FePt3Cu2 (space group Cmmm)
functional: PET-OMat-S (machine-learned potential)
average volume per atom: 13.9 Å³/atom

ordered K<sub>2</sub>Mg<sub>0.5</sub>Cd<sub>0.5</sub>Sn (11-20) (space group P-6m2, no. 187), 7.8 Å film
functional: HSE
calculated E<sub>g</sub> (direct): 0.174 eV

Nb<sub>3</sub>Mo<sub>3</sub>PtAl (space group R3, no. 146), zinc atom occupying an aluminum lattice site, 1 in 4
functional: PET-MAD-S 1.6 (machine-learned potential)
substitution energy E<sub>sub</sub>: 1.06 eV

ordered HgS<sub>0.2</sub>Se<sub>0.2</sub>Te<sub>0.6</sub> (space group Cm, no. 8)
functional: DFT-LDA
calculated energy gap between occupied and unoccupied states: 0.000 eV